Computed values

Q: What does HSE06 ΔSCF on r2SCAN+rVV10 geometries give for a surface Hf atom (bonded to 4 O, and to Cl of the adsorbate; 0.8 Å below the adsorbate-free surface's top heavy atom) beside reacted Cl2 (split into Cl (on Hf) and Cl (on O)) on HfO2(001) (monoclinic, clean surface) (coverage 0.95 × 10¹⁴ cm⁻²) (remark: its lab check passed, but had no case like this; the surface is metastable, as it has a lower form; other products may be lower; less sure for a transition metal in a compound)?
A: The Hf 4f7/2 binding energy shift relative to the substrate peak is -0.05 eV.